Computed values

Ag4Cd2Ge2SeSTe6 in Pm
functional: r2SCAN+D3(BJ)
remark: doubtful: it includes the strain energy of another functional's geometry
excess enthalpy over a mechanical mixture of Ama2 Ag2CdGeSeTe3 and Ama2 Ag2CdGeSTe3: -0.616 meV per atom